DFT results

compound & space group & case & functional & lowest q = 0 optical phonon frequency ν_opt (minus sign if imaginary) [cm^-1] \\
\hline
trigonal GaN3Sc2 & P-3m1, no. 164 & at 3 GPa & DFT (PBE) & 115.1 \\